Computed values

When Nb2 Pd1 Ti1 in P4mm is calculated with DFT (r2SCAN), the density of electronic states at εF is 0.78 per eV per atom.
We ran DFT (r2SCAN) on Sr20Ta8O39 in P1 and found that its density of electronic states at εF is 0.068 per eV per atom.
When La2Cu4Ga3Al in P-4m2 is calculated with DFT (r2SCAN), the density of electronic states at εF is 0.58 per eV per atom.
We ran DFT (r2SCAN) on Ca3 Fe4 Ge4 in I4̄3m and found that its density of electronic states at εF is 0.68 per eV per atom.